Calculated properties

When Sr2PtGe (space group R3m) is calculated with LDA, the DOS within ~0.2 eV of EF is 0.625 states/eV per atom, the Voigt–Reuss–Hill shear modulus is 10.28 GPa, the Hill Young's modulus EH is 28.03 GPa, the elastic constant C11 is 87.55 GPa, the elastic constant C12 is 41.28 GPa and the elastic constant C13 is 17.84 GPa.
When FeC4O4 (space group Ibam) is calculated with rev-vdW-DF2, the direction-averaged hole mass mh (harmonic mean) is 2.425 mₑ.
When C₆Br₆ (space group #14) ((100)-plane biaxial strain: -1.5%) is calculated with N12, the direction-averaged hole mass mh (harmonic mean) is 2.416 mₑ.
When Ag₇Al₂ (space group #164) is calculated with MS0 (remark: doubtful: it includes the strain energy of another functional's geometry), the E_f is -0.11 eV/atom.
When Ge7Si2C (space group R3m) (at 6 GPa) is calculated with r²SCAN, the atomic volume is 18.8 Å³/atom.
We ran MACE-MPA-0 (machine-learned potential) on TaPd5Zn4 (space group P4/mmm) and found that its lowest zone-center optical phonon frequency (negative if imaginary) is 46.22 cm^-1.
When HgAl₄As₄S (space group #160) (lattice parameters set to HgGa₄As₄S values) is calculated with PBEsol, the direction-averaged hole mass mh (harmonic mean) is 0.222 mₑ.
When NbSi2C3 (space group P3m1) is calculated with r²SCAN, the atomic volume is 11.6 Å³/atom.
We ran LDA on Co₂NiAl₅ (space group #107) (-2.4% [100] uniaxial strain) and found that its DOS within ~0.2 eV of EF is 0.551 states/eV per atom.
We ran PBEsol on SrAuBi (space group #194) and found that its Voigt–Reuss–Hill shear modulus is 25.17 GPa, its Hill Young's modulus EH is 64.26 GPa, its elastic constant C11 is 118.6 GPa, its elastic constant C12 is 62.26 GPa, its elastic constant C13 is 19.54 GPa and its elastic constant C33 is 50.89 GPa.
We ran AM05 on Nb₂AlC MAX phase (+3.6% strain along the [112̄0] axis, no transverse cell relaxation) and found that its DOS within ~0.2 eV of EF is 0.419 states/eV per atom.
We ran SevenNet-0 (machine-learned potential) on BaMgSbH (space group #129) and found that its E_f is -0.75 eV/atom.